The reaction MoCl5 → MoCl4* + Cl* at a full inhibitor layer of aniline (bound by aniline → C6H6N* + ½ H2; 3.4 per nm²), less one molecule per cell, on bare WC(0001), ending in W (in-plane cell area 0.88 nm², pressure of the gas 10 Pa) was studied in transition-state theory on r2SCAN+rVV10 (remark: not checked against measurements; from a constrained structure, not a true saddle; the true top may be higher; with estimated vibrations), where its Arrhenius activation energy of the reaction from the adsorbed state at 400 °C equals 0.59 eV, its log10 of the first-order pre-exponential factor for reaction of the adsorbed species in s⁻¹ at 400 °C equals 13.2, its log k (base 10, k in s⁻¹) for the surface reaction from the adsorbed state at 400 °C equals 8.8, its log10 k_r (reverse reaction, k_r in s⁻¹) at 400 °C equals 11.0 and its log10 of the forward rate per site in s⁻¹ at 400 °C, ignoring the reverse reaction equals 4.1.

Within r2SCAN+rVV10, wurtzite-type AlN with magnesium substituted on 16.7% and tantalum on 8.33% of the cation sites ((0001) film, ε_xx = ε_yy = -1%, single SQS cell (Al₃₆Mg₈Ta₄N₄₈), lowest unconstrained switching pathway found, 48 f.u. switched) is found to have a transition-state volume per cation of 22.03 Å³, a c/a at the transition state of 1.631 and a calculated E_g (at the transition state) of 2.22 eV.

(2,4-dimethylpentadienyl)(ethylcyclopentadienyl)ruthenium adsorbed on β-Si₃N₄(0001) surface terminated with 6.0 OH nm⁻² and 6.0 NH nm⁻² (in-plane cell area 1.50 nm², pressure of the gas 10 Pa) was studied in transition-state theory on rev-vdW-DF2//r2SCAN+rVV10 (remark: not checked against measurements; the slab has a lower form), where its log10 of the equilibrium site occupancy (fraction of sites) by the intact molecule at 250 °C, neglecting reactions equals -6.7.

the formation of H₂O and GeH₃Cl from HCl and GeH₃(OH) in aqueous solution (purely implicit solvation in pure water, undissociated molecules at 1 M) was studied in ωB97M-V/C-PCM//B3LYP-D4 (remark: checked against only a few measurements), where its reaction Gibbs energy Δ_rG at 25 °C equals -43.8 kJ/mol.

A Ga atom (bonded to 4 O; 2.40 Å from the defect) at interstitial H (charge +1; as a hydroxyl; nearest metals Ga at 2.4 Å, In at 2.6 Å, Zn at 2.7 Å, Zn at 2.7 Å and Ga at 2.9 Å) in a-InGaZnO₄ model prepared by cooling at 3 K/ps was studied in r2SCAN (remark: not checked against measurements; a learned potential made the glass; without the cell's charged background, about 0.2 eV higher per unit of positive charge; with the core hole its sign may differ), where its Ga 1s BE shift (initial state only) vs. mean Ga BE of the defect-free film equals 0.24 eV and its initial-state ΔBE(Ga 1s) vs. the same atom without the defect equals 0.47 eV.

The etch step (*Si)2(*SiCl)SiCl → the surface without it + SiCl2(g) (SiCl2 leaving, with its neighbour's Cl) on Si(100)-(2×1), with one Cl on each dimer atom (1.18 nm² cell) was studied in r2SCAN+rVV10 (remark: for the first to leave a perfect terrace; other bonds change too), where its zero-point energy correction to the reaction energy, products separated equals -0.12 eV.

Within r2SCAN+rVV10, a shorted capacitor of tetragonal (P4mm) BaTiO3 (001) between SrO-ended SrRuO3(001) electrodes (25 cation planes thick, ending in TiO2, cubic perovskite SrRuO3 strained to fit the film, abrupt single-domain model, planes counted from the interface that the polarization points away from) (remark: not checked against measurements) is found to have a mean net Bader charge on the cations of cation layer 13 of 2.30 e, a mean net Bader charge on the cations of cation layer 14 of 1.56 e, a mean net Bader charge on the cations of cation layer 15 of 2.30 e, a mean net Bader charge on the cations of cation layer 16 of 1.56 e, a mean net Bader charge on the cations of cation layer 17 of 2.30 e and a mean net Bader charge on the cations of cation layer 18 of 1.56 e.

The reaction Si-CH3 + H2O → Si-OH + CH4 of one molecule with one Si-CH3 bond in OSG (SiCOH) with two methyl groups per three Si atoms (modeled as Si₂₇C₁₈O₄₅H₅₄) (representative scissile bond of 1.84 Å, attacked Si center bearing 3 O and 1 C, departing C bearing 3 H and 1 Si, angled 110°, 111° and 111° from that bond) was studied in r2SCAN on r2SCAN+rVV10 geometries (remark: the same calculation in r2SCAN+rVV10 missed its lab check on reaction energies; the glass is a bond-switching model), where its reaction energy (relative to the gas-phase molecule and pristine glass, by-product in the gas phase, negative if exothermic) equals -1.21 eV.

a Si dangling bond backed by two Si and one O near the SiO₂/Si₀.₇₅Ge₀.₂₅(001) interface, with the Si₀.₇₅Ge₀.₂₅ strained to Si (d_int = 0.8 Å (in Si₀.₇₅Ge₀.₂₅, from interface #2)) was studied in HSE06 (remark: one site in one model), where its integrated spin density in charge state -1 equals 0.00 μ_B, its distance from the Si atom to its nearest bonded neighbor, O, in the -1 charge state equals 1.682 Å and its IAO charge on the silicon atom (q = -1) equals 0.26 e.

Within r2SCAN with HSE06 band edges, interstitial Cl in tetragonal TiPbO₃ (P4mm, No. 99) (with the chemical potential of chlorine at 0 eV with respect to the elemental reference phase) (remark: a lower state may be missing; the guest may have taken a host atom's site; not checked against measurements) is found to have a formation energy at the VBM for charge state +1 of 1.76 eV, a formation energy at the VBM for charge state -1 of 3.82 eV and a formation energy (E_F = E_g/2) of 2.29 eV.

monoclinic (P21/c) ZrO2 with Ce on 12.5% of the cation sites, with the dopants clustered on neighbouring sites (stress-free, Zr28Ce4O64 cell) was studied in r2SCAN+rVV10 (remark: not checked against measurements), where its ε_∞ (mean) equals 5.12.

Within HSE06, the arsenic dangling bond with two Ga back-bond neighbors near the interface between Al₂O₃ and As-terminated GaAs(001) (0.7 Å into the GaAs from interface 1, the upper As-terminated (001) face of GaAs against Al2O3, total charge +1, reaction: As-H + H in a bond of the channel → bare As + H2) (remark: one path at one site in one model; the bonds that change differ from those named; an end point may not be fully relaxed; more than one step, with one saddle converged; not checked against measurements) is found to have an activation energy of the reverse reaction of 1.49 eV.

Within r2SCAN+rVV10, monoclinic HfO₂, space group P21/c, doped with indium (6.25% of cation sites) and containing 1.56% compensating oxygen vacancies (coherent with the (111) plane of the polar phase at +2% biaxial strain, in its own most stable orientation, one SQS supercell (Hf₃₀In₂O₆₃)) is found to have a volume per cation of 33.33 Å³ and a half the trace of the in-plane stress tensor (tensile positive) of -2.6 GPa.

Within transition-state theory on rev-vdW-DF2//r2SCAN+rVV10, bis(ethylcyclopentadienyl)ruthenium adsorbed on a full inhibitor layer of acetic acid (bound by AcOH + OH* → C2H3O2* + H2O; 3.9 per nm²), less one molecule per cell, on amorphous Ta₂O₅ with 4.7 OH per 100 Å² of surface (simulation cell cross-section 1.27 nm²) (remark: not checked against measurements; one patch of a glass that a learned potential made; the slab has a lower form; with estimated vibrations) is found to have an activation energy for molecular desorption from the Arrhenius equation at 250 °C of 1.12 eV, a base-10 logarithm of the rate constant for desorption of the intact molecule in s⁻¹ at 150 °C of 4.9, a base-10 logarithm of the rate constant for desorption of the intact molecule in s⁻¹ at 250 °C of 7.4 and a base-10 logarithm of the rate constant for desorption of the intact molecule in s⁻¹ at 350 °C of 9.2.

Within scalar-relativistic Hartree-Fock, an isolated pair of neutral Pd and Xe atoms (lowest electronic state found, relative to the separate atoms) (remark: not checked against measurements) is found to have an energy relative to the separated atoms at R = 0.8 Å of 703.7 eV, an energy relative to the separated atoms at R = 0.9 Å of 451.8 eV, an energy relative to the separated atoms at R = 1 Å of 289.3 eV, an energy relative to the separated atoms at R = 1.1 Å of 184.0 eV, an energy relative to the separated atoms at R = 1.2 Å of 117.6 eV and an energy relative to the separated atoms at R = 1.3 Å of 75.97 eV.

atomic N adsorbed on hydroxylated β-Ga2O3(010), with 5.8 terminal OH and 5.8 bridging OH per nm² (coverage 0.73 per nm², reacted: NOH (with OH from the surface, on Ga)) was studied in RPBE-D3//r2SCAN+rVV10 (remark: not checked against measurements; other products may be lower), where its reactive adsorption energy relative to the gas-phase molecule (negative = exothermic) equals -1.95 eV.

Within RPBE//rev-vdW-DF2, Nb2P (Pmma) (remark: not checked against measurements) is found to have a ΔG_f(200 °C) in the harmonic approximation, relative to solid Nb and black P of -0.811 eV per atom, a ΔG_f(300 °C) in the harmonic approximation, relative to solid Nb and black P of -0.804 eV per atom and a ΔG_f(400 °C) in the harmonic approximation, relative to solid Nb and black P of -0.797 eV per atom.

Within HSE06, interstitially incorporated H close to where the Al₂O₃ film meets the 4H-SiC(0001) substrate (2.0 Å into the amorphous Al2O3 from interface 1, the Si face, (0001), of 4H-SiC against Al2O3, bonded to 1 O at charge +1, bonded to 2 Al at charge -1) (remark: one site in one model) is found to have an integrated spin density in charge state +1 of 0.00 μ_B, a distance from the H atom to its nearest bonded neighbor, O, in the +1 charge state of 0.988 Å and an IAO charge on the hydrogen atom (q = +1) of 0.38 e.

SiH₂Cl* → SiHCl* + H* on Ru/Si-terminated RuSi(110) with the CsCl structure was studied in harmonic transition-state theory on optB88-vdW//rev-vdW-DF2 (remark: the same calculation in rev-vdW-DF2 missed its lab check on barriers), where its lg(k_fwd/s⁻¹) at 200 °C equals 8.4, its lg(k_fwd/s⁻¹) at 300 °C equals 9.3, its lg(k_fwd/s⁻¹) at 400 °C equals 10.0 and its log₁₀(k_−1/s⁻¹), reverse step, per site with θ = 1 for each reacting adsorbate, T = 300 °C equals 10.5.

the reaction MoCp(CO)2(NO)* → Mo(cyclo[CCHCHCHCH])(CO)2(NO)* + H* on Mo(111) was studied in rev-vdW-DF2 (remark: this method missed its lab check; the barrier may be too low, as DFT didn't follow the whole path; it probably has a faster way to split), where its forward activation barrier from the adsorbed reactant equals 1.01 eV and its E_a,app (from the gas-phase reactant) equals -4.48 eV.

the gas-phase reaction Cu(nacnac)(OH2) → Cu(nacnac) + H2O (nacnac: N,N'-dimethyl-2,4-pentanediiminato) was studied in a collision-limit estimate on r2SCAN-D4//PBE0-D3(BJ) (remark: not checked against measurements), where its upper bound on log10(k∞/s⁻¹) at 200 °C equals 12.5.

The 12 non-hydroxyl O atoms (those within 4 Å of the defect) at interstitial H (charge -1; as a hydroxyl; nearest metals Ga at 2.3 Å, In at 2.5 Å, In at 2.8 Å, In at 3.1 Å and In at 3.4 Å) in amorphous oxide of In and Ga in the atomic ratio 1:1 was studied in r2SCAN (remark: not checked against measurements; a learned potential made the glass; metals trap two of the electrons, and in HSE06 such forms are almost never as stable as charge +1; includes a lasting rearrangement of the glass; without the cell's charged background, about 0.2 eV higher per unit of positive charge), where its average initial-state O 1s core-level binding energy shift relative to the same atoms in the defect-free structure equals 0.04 eV.

Within r2SCAN, wurtzite-type AlN with magnesium substituted on 16.7% and hafnium on 16.7% of the cation sites (film orientation (0001), +1% biaxial strain, Al₃₂Mg₈Hf₈N₄₈ simulation cell, one quasi-random structure) (remark: the same calculation in r2SCAN+rVV10 missed its lab check) is found to have a high-frequency dielectric constant perpendicular to the c axis of 4.76 and an ε_∞,∥ of 5.01.

A Cl atom (bonded to O of the surface) of reacted Cl2 (split into Cl (on O) and Cl (on Al)) on bare alpha-Al₂O₃ (0001) (adsorbed at an areal density of 0.73/nm²) was studied in r2SCAN+rVV10 (remark: other products may be lower), where its bond length between adsorbate Cl and surface O equals 1.69 Å and its height h above the top non-H atom of the adsorbate-free slab equals 1.6 Å.